Simulation summary

Task: estimate the DFT (LDA) result for Nb3Zn (space group Pm-3m) (remark: doubtful).
Answer: mean carrier speed at the Fermi energy 3.751 10⁵ m/s

Q: What does DD-PBE0 give for Al2SSe2 (space group Imm2, No. 44)?
A: The calculated VBM–CBM gap is 3.65 eV.

Task: estimate the PET-OMAD-S (machine-learned potential) result for ordered In0.4Ga0.6As0.8Sb0.2 (space group R3m, No. 160).
Answer: V/N 26.0 A^3/atom

Task: estimate the revTPSS result for Al3Cu3Rh2 (space group P-62m, No. 189).
Answer: electronic DOS in a window of about ±0.2 eV centered on the Fermi energy 0.290 states/eV per atom

Q: What does optB88-vdW give for Mo3TaCN (space group Cm, No. 8) (remark: doubtful: it includes the strain energy of another functional's geometry)?
A: The ΔHf is -0.41 eV atom⁻¹.

Task: estimate the vdW-DF-C09 result for Pt2Cu3 (space group R-3m) (-1.2% biaxial strain in the (0001) plane).
Answer: electronic DOS in a window of about ±0.2 eV centered on the Fermi energy 0.351 states/eV per atom, energy relative to the unstrained structure 5.240 meV atom⁻¹ and average in-plane stress (σxx + σyy)/2 (tensile > 0) -5.797 GPa

Task: estimate the SCAN result for ordered BaSe0.25Te0.75 (space group Cmmm, No. 65) (remark: doubtful).
Answer: effective mass of electrons 0.38 m0

Task: estimate the MN12-SX result for YPd2Al (space group P63/mmc) (at 9 GPa).
Answer: calculated VBM–CBM gap 0.00 eV

Task: estimate the DFT (r2SCAN) result for alpha-Mg2C3 (-3.6% (001) biaxial strain, out-of-plane dimension fixed).
Answer: mean nearest-neighbour distance 1.640 Å, minimum first-shell coordination distance d_min of C 1.313 Å and distance from C to its farthest first-shell neighbor 1.313 Å

Q: What does DFT (LDA) give for chalcopyrite CuAlSe2 (space group I-42d) (+1.5% uniaxial strain along [110])?
A: The energy relative to the unstrained structure is 1.229 meV atom⁻¹ and the σ (uniaxial, tension positive) is 1.264 GPa.

Q: What does DFT (r2SCAN) give for ordered Mg0.5Cd0.5S (space group P-4m2, No. 115) ((001) in-plane biaxial strain of -1.2%)?
A: The a-axis length is 4.037 Å, the c-axis length is 5.839 Å, the D_calc is 3.504 g/cc, the mean nearest-neighbour distance is 2.468 Å, the minimum first-shell coordination distance d_min of Mg is 2.444 Å and the distance from Mg to its farthest first-shell neighbor is 2.444 Å.

Task: estimate the SG4 result for RhZrHf2 (space group P4/mmm, No. 123).
Answer: electronic DOS in a window of about ±0.2 eV centered on the Fermi energy 0.905 states/eV per atom, mean carrier speed at the Fermi energy 3.558 10⁵ m/s, VRH shear modulus G 56.07 GPa, isotropic Young's modulus in the Voigt–Reuss–Hill (VRH) scheme 147.6 GPa, elastic stiffness coefficient c11 203.2 GPa and elastic stiffness coefficient c12 119.2 GPa